{"formula": "(0001) face of bare cobalt", "case": "ordered monolayer of the phosphonic acid C4H11O3P (R-PO(OH)2 → RPO3H* + ½ H2, R = butyl)", "xc": "optB88-vdW on rev-vdW-DF2 geometries", "remark": "not checked against measurements; a small difference, which magnifies errors", "reaction energy per added molecule (on going from 3.17 to 3.81 per nm², negative if favourable) [eV]": -2.1, "reaction energy per added molecule (on going from 3.81 to 4.76 per nm², negative if favourable) [eV]": -2.6}
{"formula": "clean α-Al2O3(0001) surface", "case": "ordered monolayer of the carboxylic acid C7H6O2 (R-COOH → RCOO* + H*, R = phenyl, H* on a surface anion)", "xc": "rev-vdW-DF2", "remark": "not checked against measurements; a small difference, which magnifies errors", "reaction energy per added molecule (on going from 2.56 to 3.41 per nm², negative if favourable) [eV]": -3.0, "reaction energy per added molecule (on going from 3.41 to 5.11 per nm², negative if favourable) [eV]": -2.1}